First-principles data

With r2SCAN molecular dynamics, we obtain for the recoil ejection of H from the surface of silicon (110) terminated by hydrogen on each top silicon atom, then given 1.6 more hydrogen atoms per nm² (kick along the outward normal to the H atom, which has 1 H-Si bond to the surface and is outermost, 1.25 nm² cell at 0 K) (remark: this method missed its lab check on differences between elements' cohesive energies; from the kinematics of one elastic head-on hit from behind, so not a sputtering threshold) a minimum incident He ion energy to reach the recoil threshold of 5.90 eV, a minimum incident Ne ion energy to reach the recoil threshold of 20.9 eV, a minimum incident Ar ion energy to reach the recoil threshold of 39.5 eV, a minimum incident Kr ion energy to reach the recoil threshold of 80.7 eV, a minimum incident Xe ion energy to reach the recoil threshold of 125 eV and a lowest primary electron energy able to impart the threshold recoil of 1.74 keV.